DFT results

tetragonal NdOF (P4/nmm)
functional: HSE06 hybrid DFT
maximum local spin moment: 2.887 Bohr magnetons

RbSnP (R3m)
functional: PET-MAD-S 1.6 (machine-learned potential)
Voigt–Reuss–Hill shear modulus: 25.31 GPa
E_Hill: 60.55 GPa
elastic stiffness coefficient c11: 67.72 GPa
elastic stiffness coefficient c12: 15.65 GPa
elastic stiffness coefficient c13: 17.00 GPa
elastic stiffness coefficient c33: 64.48 GPa

tetragonal MoIrPt (I4mm)
functional: DFT-LDA
basal-plane ρλ: 5.200 10⁻¹⁶ Ω m²
c-axis resistivity–mean free path product: 19.88 10⁻¹⁶ Ω m²

tetragonal RuCoNiAl₃ (P4mm)
functional: DFT (PBEsol)
bulk modulus B: 192 GPa

cubic TiPtSi (F4̄3m), at 2 GPa
functional: r2SCAN meta-GGA
lattice parameter a: 5.849 Å
theoretical density: 8.996 g/cc
average nearest-neighbor distance: 2.533 Å
minimum first-shell coordination distance d_min of Pt: 2.533 Å
distance from platinum to the furthest atom in its first coordination sphere: 2.533 Å
volume strain εV: -1.075 %

orthorhombic Mg₄Sc₄CoNi (Cmmm)
functional: PBEsol+SOC
average DOS within approximately ±0.4 eV of the Fermi level: 0.713 states/eV per atom
maximum local spin moment: 0.376 Bohr magnetons
maximum absolute site-resolved orbital moment m_orb: 0.025 Bohr magnetons

orthorhombic TaNb₅As₂P₄ (Imm2), -1% biaxial strain in the (001) plane
functional: r2SCAN meta-GGA
lowest q = 0 optical phonon frequency ν_opt (minus sign if imaginary): 62.51 cm^-1

tetragonal ordered In₀.₂₅Ga₀.₇₅P₀.₅Sb₀.₅ (P4̄m2), -2% biaxial strain in the (001) plane
functional: r2SCAN meta-GGA
remark: without LO-TO splitting
highest Γ-point phonon frequency: 339 cm^-1

InGa2AlP4 (P-42m), +1% biaxial strain in the (001) plane, other dimensions held
functional: MS2
strain energy Es: 2.383 meV per atom
average in-plane normal stress (+ tensile, − compressive): 1.832 GPa

Si5C (I-4m2), at 2.5 GPa
functional: mBEEF
atomic volume: 16.0 Å^3/atom

Sr5CaMg2Ag4 (I4/mmm), on the lattice of BaSr5Mg2Ag4
functional: LDA+U
calculated bandgap: 0.00 eV

ZnSnSSe (P2/m)
functional: r2SCAN meta-GGA
atomic volume: 21.5 Å^3/atom

GaAl2N3 (P4/nmm), +1.2% biaxial strain in the (110) plane
functional: DFT (PBEsol)
atomic volume: 8.8 Å^3/atom

trigonal ordered InP₀.₅As₀.₅ (P3m1), on the lattice of In2PSb
functional: MACE-MPA-0 (machine-learned potential)
lowest q = 0 optical phonon frequency ν_opt (minus sign if imaginary): 41.78 cm^-1

rhombohedral MgY₂HfO₆ (R3̄)
functional: MACE-MPA-0 (machine-learned potential)
lowest q = 0 optical phonon frequency ν_opt (minus sign if imaginary): 117.7 cm^-1

orthorhombic Sr₂IrRhIn₄ (Amm2)
functional: PET-OMat-S (machine-learned potential)
Voigt–Reuss–Hill shear modulus: 20.47 GPa
E_Hill: 53.71 GPa
ν (Hill average): 0.312
speed of sound (longitudinal, polycrystalline): 3.102 km/s
transverse elastic wave velocity in the polycrystal: 1.622 km/s
Debye temperature from elastic constants: 185.3 K

tetragonal Al₃Cu₂ (I4/mmm), at 4 GPa
functional: PBEsol+SOC
average DOS within approximately ±0.2 eV of the Fermi level: 0.338 states/eV per atom

Sn3As2SeS5 (P1), -0.5% biaxial strain in the (010) plane
functional: DFT (PBEsol)
atomic volume: 24.9 Å^3/atom

hexagonal LaCuO₂ (P6₃/mmc)
functional: r2SCAN meta-GGA
remark: doubtful: two programs disagree under PBEsol
average lattice thermal conductivity at 300 K: 12.18 W/m·K
κL (⊥ c, 300 K): 11.72 W/m·K
c-axis phonon thermal conductivity κph at T = 300 K: 13.09 W/m·K
directionally averaged lattice thermal conductivity at 300 K without isotope scattering: 12.22 W/m·K

δ-WN (P-6m2)
functional: DFT (PBEsol)
lowest q = 0 optical phonon frequency ν_opt (minus sign if imaginary): 479.0 cm^-1

tetragonal TiRhCu (I4mm)
functional: r2SCAN-L
atomic volume: 14.0 Å^3/atom

orthorhombic ordered InP₀.₄Sb₀.₆ (Imm2)
functional: PET-MAD-S 1.6 (machine-learned potential)
remark: without LO-TO splitting
highest Γ-point phonon frequency: 312 cm^-1

tetragonal RhPdAs (P4/nmm)
functional: PET-MAD-S 1.6 (machine-learned potential)
atomic volume: 15.6 Å^3/atom

rhombohedral LiK₂BiCl₆ (R3)
functional: rMS-RPBEl
heat of formation: -1.50 eV atom⁻¹